Cd5SSe3Te in R3m by r2SCAN => conduction-band effective mass 0.09 m_0
GaAuAg2F6 in C2/m by HSE06 => conduction-band effective mass 0.88 m_0
GaAgSTe in I212121 by r2SCAN => conduction-band effective mass 0.13 m_0
AlAgSTe in I212121 by PBEsol => conduction-band effective mass 0.17 m_0